First-principles data

- monoclinic sodium stannate (Na₂SnO₃) (C2/c): r2SCAN volume 14.6 Å³ per atom
- Ti2RhPtGa2 (P-6m2): r²SCAN+SOC volume 14.8 Å³ per atom
- rhombohedral GeSi₃ (R3̄), (0001) biaxial strain, ε = +1%: Tersoff (force field) volume 19.2 Å³ per atom
- tetragonal intermetallic LaZrBi (P4/nmm): PBEsol volume 28.4 Å³ per atom
- monoclinic sodium silver fluoride (NaAgF₂) (P2₁/m): r2SCAN volume 13.3 Å³ per atom
- tetragonal intermetallic Mo₄WRu₃ (I4/mmm): r2SCAN volume 15.0 Å³ per atom
- monoclinic intermetallic SrCaLa₂Pt₈ (C2/m): vdW-DF2 volume 25.1 Å³ per atom
- tetragonal B₂NRh₂Sr (I4/mmm), under 5 GPa: PET-OMat-S (machine-learned potential) volume 12.4 Å³ per atom
- triclinic BiFS₃Se₂ (P1): HSE06+D3(BJ) volume 23.4 Å³ per atom
- trigonal scandium gallium tungsten oxide (ScGaWO₆) (P3̄1c): vdW-DF3-opt1 volume 10.8 Å³ per atom
- monoclinic indium aluminum nitride (InAl₃N₄) (Pm), (010) biaxial strain, ε = -2%: r2SCAN volume 11.3 Å³ per atom
- tetragonal intermetallic MgSc₂Ir (P4/mmm): HSE06 volume 20.7 Å³ per atom
- orthorhombic AgAu₄Ba₂Cd₂Zn (C222): r2SCAN volume 24.7 Å³ per atom
- ZrV4W (F-43m), at 9 GPa: SevenNet-l3i5 (machine-learned potential) volume 14.8 Å³ per atom
- hexagonal cadmium palladium copper phosphide (Cd₂PdCuP₂) (P6̄m2): MACE-MPA-0 (machine-learned potential) volume 18.1 Å³ per atom
- orthorhombic Al₄AsSb₃ (Pmm2): PET-OMat-S (machine-learned potential) volume 28.4 Å³ per atom
- cubic cesium rubidium tungsten bromide (Cs₂RbWBr₆) (Fm3̄m): r²SCAN+D3(BJ) volume 37.2 Å³ per atom
- tetragonal C₂N₂NbTi₃ (P4mm): GFN1-xTB (tight binding) volume 9.1 Å³ per atom
- MgZn2F6 (P-31m), at 8 GPa: PBEsol volume 10.4 Å³ per atom
- tetragonal lithium cadmium iodide (Li₂CdI₄) (I4̄2m): HSE06 volume 38.2 Å³ per atom
- rhombohedral S₃Se₃TiZr₂ (R3): rVV10 volume 23.4 Å³ per atom
- gamma′-tetranickel nitride, (001) biaxial strain, ε = -2.4%: r2SCAN volume 9.8 Å³ per atom
- cubic magnesium yttrium nitride (MgY₃N) (Pm3̄m): TM volume 22.9 Å³ per atom
- orthorhombic intermetallic La₂NiCu (Amm2): MS1 volume 23.7 Å³ per atom
- In2BNP2 (Cm): PET-OMat-S (machine-learned potential) volume 17.4 Å³ per atom
- monoclinic Ga₂S₅Sb₂Se (C2): HSE06 volume 26.7 Å³ per atom
- orthorhombic barium carbide (Ba₂C₃) (Pnnm): MACE-MPA-0+D3(BJ) (machine-learned potential) (remark: doubtful: it relaxed to a cell whose proportions differ from the given one's by over 8%) volume 22.6 Å³ per atom
- orthorhombic Cu₂MnSe₄Si (Fmm2): SevenNet-0 (machine-learned potential) volume 22.1 Å³ per atom
- monoclinic In₂SSeTe (Cc): PBEsol+D3(BJ) (remark: doubtful: it relaxed to a cell whose proportions differ from the given one's by over 8%) volume 30.6 Å³ per atom
- monoclinic palladium niobium sulfide (PdNb₂S₆) (C2/m): vdW-DF3-opt2 volume 19.1 Å³ per atom
- tetragonal AsLa₂Se (P4/mmm): r²SCAN+D3(BJ) volume 28.6 Å³ per atom
- tetragonal intermetallic ZnSc₂Zr (P4/mmm): r2SCAN volume 21.2 Å³ per atom